First-principles data

1. BaIn (space group Cmcm): anisotropic Eliashberg theory in r²SCAN superconducting temperature by anisotropic Eliashberg theory in r2SCAN, with any correction for spin-orbit coupling 0.0 K
2. Cr3Si-type trimolybdenum silicide: anisotropic Eliashberg theory in r²SCAN superconducting temperature by anisotropic Eliashberg theory in r2SCAN, with any correction for spin-orbit coupling 0.8 K
3. Cu2ZrGa (space group P6_3/mmc, no. 194): anisotropic Eliashberg theory in r²SCAN superconducting temperature by anisotropic Eliashberg theory in r2SCAN, with any correction for spin-orbit coupling 0.5 K
4. Zr4Cd2O (space group C2/m, no. 12): anisotropic Eliashberg theory in r²SCAN superconducting temperature by anisotropic Eliashberg theory in r2SCAN, with any correction for spin-orbit coupling 3.4 K
5. LaAlGe2 (space group P-3m1, no. 164): anisotropic Eliashberg theory in r²SCAN superconducting temperature by anisotropic Eliashberg theory in r2SCAN, with any correction for spin-orbit coupling 5.0 K
6. Y5SiS4 (space group I4/m): anisotropic Eliashberg theory in r²SCAN superconducting temperature by anisotropic Eliashberg theory in r2SCAN, with any correction for spin-orbit coupling 0.1 K
7. Pd3Se2 (space group R32, no. 155): anisotropic Eliashberg theory in r²SCAN superconducting temperature by anisotropic Eliashberg theory in r2SCAN, with any correction for spin-orbit coupling 0.0 K
8. Ca2Al3 (space group Fdd2): anisotropic Eliashberg theory in r²SCAN superconducting temperature by anisotropic Eliashberg theory in r2SCAN, with any correction for spin-orbit coupling 0.4 K
9. Sc4GaS3 (space group R-3m, no. 166), spin-orbit: if heavy: anisotropic Eliashberg theory in r²SCAN superconducting temperature by anisotropic Eliashberg theory in r2SCAN, with any correction for spin-orbit coupling 2.0 K
10. Mg2TiIn4 (space group I4/mmm): anisotropic Eliashberg theory in r²SCAN superconducting temperature by anisotropic Eliashberg theory in r2SCAN, with any correction for spin-orbit coupling 0.0 K
11. Nb5GaB2 (space group I4/mcm): anisotropic Eliashberg theory in r²SCAN superconducting temperature by anisotropic Eliashberg theory in r2SCAN, with any correction for spin-orbit coupling 0.0 K
12. Ca2Pd4As3 (space group I-4m2, no. 119): anisotropic Eliashberg theory in r²SCAN superconducting temperature by anisotropic Eliashberg theory in r2SCAN, with any correction for spin-orbit coupling 1.2 K
13. MgAgIn2 (space group P4/mmm, no. 123), spin-orbit: if heavy: anisotropic Eliashberg theory in r²SCAN superconducting temperature by anisotropic Eliashberg theory in r2SCAN, with any correction for spin-orbit coupling 1.0 K
14. Sr2RhGe (space group R3m): anisotropic Eliashberg theory in r²SCAN superconducting temperature by anisotropic Eliashberg theory in r2SCAN, with any correction for spin-orbit coupling 1.6 K
15. Ni4CuAl3 (space group P4/mmm): anisotropic Eliashberg theory in r²SCAN superconducting temperature by anisotropic Eliashberg theory in r2SCAN, with any correction for spin-orbit coupling 0.0 K
16. Sr2ZnAl3 (space group Cm, no. 8): anisotropic Eliashberg theory in r²SCAN superconducting temperature by anisotropic Eliashberg theory in r2SCAN, with any correction for spin-orbit coupling 0.0 K
17. YCu2 (space group Imma, no. 74): anisotropic Eliashberg theory in r²SCAN superconducting temperature by anisotropic Eliashberg theory in r2SCAN, with any correction for spin-orbit coupling 0.8 K
18. Sc5CN4 (space group I4/m, no. 87): anisotropic Eliashberg theory in r²SCAN superconducting temperature by anisotropic Eliashberg theory in r2SCAN, with any correction for spin-orbit coupling 0.0 K
19. LaMg11Rh (space group C2/m, no. 12): anisotropic Eliashberg theory in r²SCAN superconducting temperature by anisotropic Eliashberg theory in r2SCAN, with any correction for spin-orbit coupling 0.0 K
20. Ti4N5 (space group I4/m): anisotropic Eliashberg theory in r²SCAN superconducting temperature by anisotropic Eliashberg theory in r2SCAN, with any correction for spin-orbit coupling 15.7 K
21. Ca3PdSi3 (space group Cmcm, no. 63): anisotropic Eliashberg theory in r²SCAN superconducting temperature by anisotropic Eliashberg theory in r2SCAN, with any correction for spin-orbit coupling 0.8 K
22. Ho5SiSe5 (space group C2/m, no. 12): anisotropic Eliashberg theory in r²SCAN superconducting temperature by anisotropic Eliashberg theory in r2SCAN, with any correction for spin-orbit coupling 0.0 K
23. Ti2GeC MAX phase (space group P63/mmc), spin-orbit: if heavy: anisotropic Eliashberg theory in r²SCAN superconducting temperature by anisotropic Eliashberg theory in r2SCAN, with any correction for spin-orbit coupling 0.5 K
24. V3AlC2 (space group P6_3/mmc, no. 194): anisotropic Eliashberg theory in r²SCAN superconducting temperature by anisotropic Eliashberg theory in r2SCAN, with any correction for spin-orbit coupling 0.0 K
25. TiVB4 (space group P6/mmm, no. 191): anisotropic Eliashberg theory in r²SCAN superconducting temperature by anisotropic Eliashberg theory in r2SCAN, with any correction for spin-orbit coupling 0.0 K
26. MgAg2In (space group Fm-3m, no. 225): anisotropic Eliashberg theory in r²SCAN superconducting temperature by anisotropic Eliashberg theory in r2SCAN, with any correction for spin-orbit coupling 0.0 K
27. La3In4Ge (space group I4/mcm, no. 140): anisotropic Eliashberg theory in r²SCAN superconducting temperature by anisotropic Eliashberg theory in r2SCAN, with any correction for spin-orbit coupling 3.0 K
28. NiAs-type titanium arsenide: anisotropic Eliashberg theory in r²SCAN superconducting temperature by anisotropic Eliashberg theory in r2SCAN, with any correction for spin-orbit coupling 0.2 K
29. YMgGa3 (space group Cmcm, no. 63): anisotropic Eliashberg theory in r²SCAN superconducting temperature by anisotropic Eliashberg theory in r2SCAN, with any correction for spin-orbit coupling 1.0 K
30. Nb2CS MAX phase (space group P63/mmc): anisotropic Eliashberg theory in r²SCAN superconducting temperature by anisotropic Eliashberg theory in r2SCAN, with any correction for spin-orbit coupling 11.7 K
31. BaSr2Ag4 (space group Immm): anisotropic Eliashberg theory in r²SCAN superconducting temperature by anisotropic Eliashberg theory in r2SCAN, with any correction for spin-orbit coupling 0.0 K
32. CaNi5Si2 (space group Immm): anisotropic Eliashberg theory in r²SCAN superconducting temperature by anisotropic Eliashberg theory in r2SCAN, with any correction for spin-orbit coupling 0.0 K